First-principles data

Q: What does r2SCAN give for C2 K1 Li1 (#59)?
A: The atomic volume is 16.6 A^3/atom.